When aluminium orthovanadate (F-43m) (1.5 GPa) is calculated with DFT (PBEsol), the lowest q = 0 optical phonon frequency ν_opt (minus sign if imaginary) is -68.80 cm-1.
We ran r2SCAN meta-GGA on Cd6S3SeTe2 (P3m1) and found that its calculated density is 5.267 g cm⁻³, its average nearest-neighbor distance is 2.627 Å, its unit-cell parameter a is 4.346 Å, its lattice constant c is 21.30 Å and its ⟨d_NN⟩ (Cd site, 4-fold coordination) is 2.667 Å.
When Nb2Mo3Si (Cmmm) is calculated with WC, the electronic DOS in a window of about ±0.4 eV centered on the Fermi energy is 0.768 states/eV per atom.
When rock-salt zinc monoxide (Fm-3m) (uniaxially strained by +1.5% along [001], zero transverse strain) is calculated with DFT (PBEsol), the E_strain is 1.482 meV atom⁻¹ and the σ (uniaxial, tension positive) is 3.523 GPa.
When In2GaAlSb3As (P1) ((001)-plane biaxial strain: +2%) is calculated with PBEsol0, the cell volume per atom is 29.8 Å³/atom.
When Mg2CdZnO4 (R3m) is calculated with MACE-MPA-0 (machine-learned potential), the lowest q = 0 optical phonon frequency ν_opt (minus sign if imaginary) is 90.55 cm-1.
We ran DFT (PBEsol) on cobalt distannide (I4/mcm) (-1.5% uniaxial deformation along [110]) (remark: without LO-TO splitting) and found that its highest phonon wavenumber at q = 0 (without LO–TO splitting) is 233 cm-1.
When CaCdRuZn3 (R3m) is calculated with r²SCAN+D3(BJ) (remark: doubtful: the cell and its end members may not have kept one structure), the ΔH_mix relative to Ca2RuZn3 (R-3m) and Cd2RuZn3 (R-3m) is -75.14 meV atom⁻¹.
We ran rev-vdW-DF2 on Rb4Li2BiSb (Amm2) (-1.5% uniaxial deformation along [001]) and found that its cell volume per atom is 40.9 Å³/atom.
When Heusler HfPd2Sn is calculated with optB86b-vdW, the formation enthalpy is -0.71 eV per atom.
We ran HSE06 hybrid DFT on Ti3V3Mo2WCo3 (Imm2) and found that its cell volume per atom is 13.4 Å³/atom.
We ran r2SCAN meta-GGA on ZrTaRu2 (P4/mmm) and found that its lowest q = 0 optical phonon frequency ν_opt (minus sign if imaginary) is 102.7 cm-1.
We ran HISS on GaAl3P3Sb (Amm2) and found that its cell volume per atom is 22.2 Å³/atom.
We ran DFT (PBEsol) on TaIr2Cu (P4/mmm) (remark: without LO-TO splitting) and found that its highest phonon wavenumber at q = 0 (without LO–TO splitting) is 207 cm-1.
When Tl6WO12 (R-3) is calculated with r²SCAN+rVV10, the cell volume per atom is 13.5 Å³/atom.
We ran DFT-LDA on WZrTa2Ge2 (I4mm) (remark: doubtful: it includes the strain energy of another functional's geometry) and found that its formation enthalpy is -0.25 eV per atom.
We ran DFT (PBEsol) on Cd4HgSe5 (R3m) (4 GPa) and found that its lowest q = 0 optical phonon frequency ν_opt (minus sign if imaginary) is 13.80 cm-1.
When Ti3Sn (Pm-3m) (+0.8% biaxial strain in the (001) plane) is calculated with DFT (PBEsol), the lowest q = 0 optical phonon frequency ν_opt (minus sign if imaginary) is 160.2 cm-1.
We ran DD-PBE0 on MgZn2S3 (R3m) and found that its calculated direct band gap is 3.820 eV.
We ran HSEsol on BaCaZn2Si2 (P-3m1) and found that its elastic constant C33 is 64.10 GPa, its elastic constant C44 is 42.07 GPa, its ν (Hill average) is 0.185, its longitudinal sound velocity v_l (polycrystalline) is 5.084 km s⁻¹, its transverse acoustic velocity v_T in polycrystalline form is 3.161 km s⁻¹ and its Debye temperature from elastic wave velocities is 363.5 K.
When Sc2AlTl (Fm-3m) is calculated with r2SCAN meta-GGA, the calculated bandgap is 0.00 eV.
We ran HSE06 hybrid DFT on HfSn2 (Cmcm) and found that its electronic DOS in a window of about ±0.2 eV centered on the Fermi energy is 0.292 states/eV per atom.
When BaNiCu (P-6m2) (on the lattice of BaNiZn) is calculated with r2SCAN meta-GGA, the average nearest-neighbor distance is 2.777 Å and the ⟨d_NN⟩ (Cu site, 3-fold coordination) is 2.467 Å.
We ran HSE12s on SrCa3Ge4 (Cm) (+2% uniaxial strain along [100], other dimensions held) and found that its electronic DOS in a window of about ±0.2 eV centered on the Fermi energy is 0.328 states/eV per atom, its E_strain is 2.760 meV atom⁻¹ and its σ (uniaxial, tension positive) is 1.713 GPa.
We ran DFT (PBEsol) on RbBeCl3 (Cmc21) (remark: without LO-TO splitting) and found that its highest phonon wavenumber at q = 0 (without LO–TO splitting) is 622 cm-1.
When rutile ruthenia (+0.5% uniaxial deformation along [100]) is calculated with GFN1-xTB (tight binding), the E_strain is 0.129 meV atom⁻¹ and the σ (uniaxial, tension positive) is 0.638 GPa.
We ran rSCAN on Sr2CaSnSe4 (P2/m) and found that its calculated bandgap is 2.05 eV.
We ran r2SCAN meta-GGA on YCuMnGe2 (I-4m2) (-0.75% uniaxial deformation along [110]) and found that its electronic DOS in a window of about ±0.2 eV centered on the Fermi energy is 0.394 states/eV per atom, its spin polarization P close to the Fermi level is -37.15 %, its maximum spin magnetic moment on a single atom is 3.646 μ_B, its E_strain is 0.427 meV atom⁻¹ and its σ (uniaxial, tension positive) is -1.025 GPa.
We ran DFT (PBEsol) on barium trisulfide (P-42_1m) ((001) in-plane biaxial strain of +1.5%, no out-of-plane cell relaxation) and found that its E_strain is 3.132 meV atom⁻¹ and its average in-plane normal stress (+ tensile, − compressive) is 1.436 GPa.
When ZrMoSe4 (Pmmn) (in the unit cell of ZrMoS4) is calculated with BEEF-vdW, the electronic DOS in a window of about ±0.4 eV centered on the Fermi energy is 0.619 states/eV per atom.
When Ba3Zn2P4 (C2/m) is calculated with DFT (PBEsol), the Hill-averaged shear modulus G_H is 32.15 GPa, the E_VRH is 79.72 GPa, the ν (Hill average) is 0.240, the longitudinal sound velocity v_l (polycrystalline) is 4.352 km s⁻¹, the transverse acoustic velocity v_T in polycrystalline form is 2.546 km s⁻¹ and the Debye temperature from elastic wave velocities is 288.3 K.
When Ga7N2P2As3 (R3m) ((0001)-plane biaxial strain: +0.75%) is calculated with r2SCAN meta-GGA, the E_strain is 1.266 meV atom⁻¹ and the average in-plane normal stress (+ tensile, − compressive) is 1.422 GPa.